DFT results

When CsCl-type NiAl(110) under a thin melt-quenched SiC layer (layer of 43 atoms per nm², mean of 2 samples, 93 Å² surface cell) is calculated with LAK + Boltzmann transport (remark: the same calculation in r2SCAN missed its lab check on pure metals; a learned potential made the layer), the diffuseness 1 - p of electron scattering (share of drift momentum lost, 0 if specular) is 0.959, the added resistivity times thickness per surface of a thick film (averaged over current directions) is 13.34 μΩ cm nm, the added resistivity times thickness per surface of a thick film (current along [001]) is 8.73 μΩ cm nm and the added resistivity times thickness per surface of a thick film (current along [1-10]) is 17.97 μΩ cm nm.
When the reaction Ru(EtCp)2 → C14H17Ru* + H* (by C-H scission; Ru(EtCp)2 = bis(ethylcyclopentadienyl)ruthenium) at a full inhibitor layer of iodoethane (bound by EtI → C2H5* + I*; 2.7 per nm²) on pristine Cu(111) (lateral cell area 1.48 nm², under 10 Pa of gas) is calculated with transition-state theory on rev-vdW-DF2//r2SCAN+rVV10 (remark: not checked against measurements; assumes that the H is carried off; with estimated vibrations), the log10 of the net rate per site in s⁻¹, ignoring competing reactions (150 °C) is -14.0, the log10 of the net rate per site in s⁻¹, ignoring competing reactions (250 °C) is -11.5 and the log10 of the net rate per site in s⁻¹, ignoring competing reactions (350 °C) is -9.7.
When adsorbed CH$_3$CH(CH$_2$)CH$_3$ on the Al/Ni-terminated (110) surface of NiAl (lateral cell area: 0.94 nm²) is calculated with rev-vdW-DF2 (remark: the surface itself rearranges; a forced packing, past saturation), the work function (6.4 per nm²) is 3.89 eV and the mean Bader charge per adsorbate (6.4 per nm²) is -0.64 e.
When randomly distributed substitutional Al on Ta sites in tantalum carbide [Fm-3m, #225] (2.9 defects per 100 lattice sites, i.e. 6% of the Ta sublattice) is calculated with DFT-PBEsol, the root-mean-square displacement of the atoms from their lattice sites is 0.02 Å and the largest principal strain against the perfect crystal at equal volume (in any cell, uncertain by up to 2 points) is 0.1 %.